Within r2SCAN+rVV10, one Au atom on free-standing graphene with a Stone-Wales defect (where the atom settles on the sheet) (remark: this method missed its lab check; the atom heals the defect) is found to have a perpendicular distance from the mid-plane of the sheet of 2.43 angstrom.

Within r2SCAN+rVV10, single Ga atom on suspended 1H-MoS2 monolayer with a 21.8° 5-7 tilt grain boundary having S-S bonds (where the atom settles on the sheet) (remark: this method missed its lab check) is found to have a perpendicular distance from the mid-plane of the sheet of 3.46 angstrom.

Within r2SCAN+rVV10, Fe adatom on free-standing 1L 1H-WSe2 with a WSe6 nanopore (one W and all six Se bonded to it absent) (where the atom settles on the sheet) (remark: this method missed its lab check) is found to have a perpendicular distance from the mid-plane of the sheet of 0.00 angstrom.

one Sn atom on free-standing monolayer 1T-TiS2 with two S vacancies, one in each face and as close as they can be (where it lands) was studied in r2SCAN+rVV10 (remark: this method missed its lab check), where its perpendicular distance from the mid-plane of the sheet equals 2.85 angstrom.